DFT results

According to r2SCAN, a freestanding NW (wire axis ∥ [100], D = 1.2 nm) of CoSi2 (cobalt disilicide) (Fm-3m, cubic) (48-atom Co16Si32 repeat unit, axial transport at 300 K, atomic-sphere projection) (remark: magnetic here, unlike the bulk, perhaps spuriously; functionals differ widely on its moments; its moments gain little, and may vanish with more k-points) has a fraction of the ballistic conductance carried by undercoordinated atoms of 67.0 %.
According to r2SCAN, a freestanding 1.04 nm (100) film of RuAl (ruthenium aluminide) (Pm-3m, cubic) (7 atomic layers thick, Al-terminated top and bottom, top side covered with 5.6 ordered Cl adatoms per nm², current in the [010] direction at 300 K, site-projected within atomic spheres) has a layer-resolved ballistic conductance fraction (layer 6 from the top, Ru plane) of 17.8 % and a layer-resolved ballistic conductance fraction (layer 7 from the top, Al plane) of 1.1 %.